DFT results

compound, system, theory, remark, result
m-HfO₂(1̄11) with surface hydroxyls present as bridging OH (2.3 nm⁻²) and terminal OH (2.3 nm⁻²), "reaction RuCp2 → Ru(C5H5)* + C5H5* (RuCp2 = bis(cyclopentadienyl)ruthenium), 1.31 nm² cell", rev-vdW-DF2//r²SCAN+rVV10, r2SCAN+rVV10 missed its lab check on barriers, transition-state energy (relative to the separated reactants) 1.45 eV
tungsten (110) surface with an ordered (2×1) oxygen adlayer in three-fold hollows at half-monolayer coverage, "reaction MoO2Cl2 → MoO2Cl* + Cl* at a full inhibitor layer of aniline (bound by aniline → C6H6N* + ½ H2; 3.5 per nm²), 1.70 nm² cell", optB88-vdW//r²SCAN+rVV10, not checked against measurements; the top may be a constrained point on the way into the layer, "transition-state energy (relative to the separated reactants) 0.13 eV; shift of the transition-state energy by the inhibitor (inhibited less uninhibited surface, each at its best site) 1.92 eV"
pristine Ru(101̄0), "reaction MoOCl4 → MoOCl3* + Cl*, 0.92 nm² cell", optB88-vdW//r²SCAN+rVV10, r2SCAN+rVV10 missed its lab check on barriers; its electronic state is in doubt; other bonds change too; r2SCAN+rVV10's magnetism here may be an artefact, transition-state energy (relative to the separated reactants) -5.58 eV